Calculated properties

Bi4Po2S [R-3m] | r²SCAN with spin-orbit coupling | band gap by r2SCAN with spin-orbit coupling 0.00 eV
YAuPb [F-43m] | r²SCAN with spin-orbit coupling | band gap by r2SCAN with spin-orbit coupling 0.00 eV
HgPtO2 [C2/m, No. 12] | r²SCAN with spin-orbit coupling | band gap by r2SCAN with spin-orbit coupling 0.91 eV
InGe2Te [P-3m1] | r²SCAN with spin-orbit coupling | band gap by r2SCAN with spin-orbit coupling 0.13 eV